Computed values

P [C2/m], (241) surface by r2SCAN+rVV10 -> surface energy γ 0.15 J m-2
hexagonal Al3C8V12(0001) slab [P6_3/mcm] by r2SCAN -> surface energy γ 2.49 J m-2
orthorhombic bismuth oxysulphide(010) slab [Pnnm] by r2SCAN -> surface energy γ 0.45 J m-2
Bi2O2(SO3) [P1], (100) surface by r2SCAN -> surface energy γ 0.47 J m-2
hexagonal HgN2Ti3(10-12) slab [P6_3/mmc] by r2SCAN -> surface energy γ 1.82 J m-2
orthorhombic IrMnO4(130) slab [Cmmm] by r2SCAN -> surface energy γ 1.51 J m-2
monoclinic BrCu6I5(100) slab [Cm] by r2SCAN+rVV10 -> surface energy γ 0.24 J m-2
tetragonal AgFe2GaTe4(213) slab [I-42m] by r2SCAN+rVV10 -> surface energy γ 0.51 J m-2